[r2SCAN] Mg₂Cd₂SeTe₃ (space group No. 38): m_h* (harmonic average over directions) = 0.341 m0
[PBEsol] Al4SnO8 (space group C2/m), +0.75% biaxial strain in the (001) plane: m_h* (harmonic average over directions) = 4.354 m0, ΔE vs. the undeformed cell = 1.302 meV per atom, avg. in-plane stress (+ = tension) = 2.614 GPa
[PBEsol] Mg₄Zn₃O₇ (space group No. 8), +3% strain along [001], no Poisson relaxation (remark: doubtful): m_h* (harmonic average over directions) = 1.082 m0
[LAK] GaAl₂N₃ (space group No. 21), under 7.5 GPa pressure: m_h* (harmonic average over directions) = 0.685 m0
[PBEsol] SnHfO3 (space group Pm-3m): m_h* (harmonic average over directions) = 0.378 m0, G_H = 85.81 GPa, Young's modulus E in the Hill approximation = 222.0 GPa, stiffness matrix element C11 = 354.9 GPa, stiffness matrix element C12 = 91.53 GPa
[r2SCAN] NbVO₅ (space group No. 8), biaxial ε_∥ = -3.6%, (001) plane (remark: doubtful): m_h* (harmonic average over directions) = 1.906 m0, ΔE vs. the undeformed cell = 32.41 meV per atom
[LDA] Li₆O₂ClBr (space group No. 123), biaxial ε_∥ = -2%, (001) plane: m_h* (harmonic average over directions) = 1.010 m0, ΔE vs. the undeformed cell = 3.596 meV per atom, avg. in-plane stress (+ = tension) = -2.677 GPa
[PBE] Mg₂HfZrO₆ (space group No. 123) (remark: doubtful): m_h* (harmonic average over directions) = 1.772 m0
[r2SCAN] HfTiO₄ (space group No. 47): m_h* (harmonic average over directions) = 2.134 m0
[rev-vdW-DF2] KLiTe (space group P4/nmm), +1.5% biaxial strain in the (001) plane (remark: doubtful): m_h* (harmonic average over directions) = 0.529 m0
[LDA] Li₃SrAlTe₄ (space group No. 215), +2% (001) biaxial strain, out-of-plane dimension fixed: m_h* (harmonic average over directions) = 0.733 m0, ΔE vs. the undeformed cell = 5.574 meV per atom, avg. in-plane stress (+ = tension) = 1.422 GPa
[PBEsol] ScYO₃ (space group No. 161), -2.25% strain along [0001], no Poisson relaxation: m_h* (harmonic average over directions) = 1.348 m0, ΔE vs. the undeformed cell = 4.035 meV per atom, uniaxial stress σ (positive in tension) = -4.309 GPa
[PBEsol] Sn₂ScTaO₆ (space group No. 225), under 10 GPa pressure: m_h* (harmonic average over directions) = 0.344 m0
[GFN1-xTB (tight binding)] W₃MoS₅Se₃ (space group No. 6), under 6 GPa pressure: m_h* (harmonic average over directions) = 0.533 m0
[PBEsol] BaSrTi₂O₆ (space group No. 6), biaxial ε_∥ = +2.4%, (001) plane (remark: doubtful): m_h* (harmonic average over directions) = 1.254 m0
[PBEsol] Ta₃NbO₁₀ (space group No. 25), biaxial ε_∥ = +1%, (100) plane: m_h* (harmonic average over directions) = 1.854 m0, ΔE vs. the undeformed cell = 3.931 meV per atom, avg. in-plane stress (+ = tension) = 4.984 GPa
[SCAN] In₄GaAlAs₆ (space group No. 156) (remark: doubtful: the gap is so narrow that the bands may be inverted): m_h* (harmonic average over directions) = 0.065 m0
[PBE] SiC (space group No. 44) (remark: doubtful: the gap is so narrow that the bands may be inverted): m_h* (harmonic average over directions) = 0.470 m0 [experimental value: SiC (6H, P63mc): hole mass 1 m_e (single overall value)]
[PBEsol] InAl₃O₆ (space group No. 146), in the InGa₃O₆ lattice (remark: doubtful): m_h* (harmonic average over directions) = 3.785 m0
[PBE] Ti₃N₂O₃ (space group No. 8), biaxial ε_∥ = -1%, (010) plane (remark: doubtful): m_h* (harmonic average over directions) = 1.305 m0
[r2SCAN] SrCaHf2O6 (space group Fm-3m) (remark: doubtful): m_h* (harmonic average over directions) = 1.249 m0
[LDA] GeSiO₄ (space group No. 14), +1.5% [001] uniaxial strain: m_h* (harmonic average over directions) = 1.304 m0
[PBEsol] Sr₃Ti₂SnO₉ (space group No. 123), -2.4% [001] uniaxial strain (remark: doubtful): m_h* (harmonic average over directions) = 1.125 m0
[PBE] Zn₅STe₄ (space group No. 160): m_h* (harmonic average over directions) = 0.184 m0
[PBE] Mg₃Al₂N₄ (space group No. 15), biaxial ε_∥ = +3%, (100) plane: m_h* (harmonic average over directions) = 0.675 m0, ΔE vs. the undeformed cell = 13.33 meV per atom, avg. in-plane stress (+ = tension) = 6.185 GPa
[PBEsol] Na₂H₆SnS₆, two-dimensional crystal (remark: doubtful): m_h* (harmonic average over directions) = 2.715 m0
[PBEsol] Cd8SSe7 (space group Pm), +2.25% shear strain between [100] and [001]: m_h* (harmonic average over directions) = 0.176 m0, ΔE vs. the undeformed cell = 0.572 meV per atom, shear stress σ_s = 0.293 GPa
[GLLB-SC] Si2GeO6 (space group C2), +1.5% uniaxial strain along [100], other dimensions held (remark: doubtful): m_h* (harmonic average over directions) = 4.307 m0
[PBE] HfSiO4 (space group P-3m1), on the lattice of GeSiO4: m_h* (harmonic average over directions) = 1.358 m0
[PBEsol] hexagonal La₂O₃ (space group No. 164), biaxial ε_∥ = -3%, (0001) plane: m_h* (harmonic average over directions) = 1.251 m0, ΔE vs. the undeformed cell = 23.37 meV per atom, avg. in-plane stress (+ = tension) = -7.953 GPa
[PBEsol] SnMgO₂ (space group No. 11): m_h* (harmonic average over directions) = 1.164 m0
[PBE] ScLu₂AlO₆ (space group No. 187): m_h* (harmonic average over directions) = 1.507 m0, G_H = 76.73 GPa, Young's modulus E in the Hill approximation = 199.4 GPa, stiffness matrix element C11 = 255.5 GPa, stiffness matrix element C12 = 125.7 GPa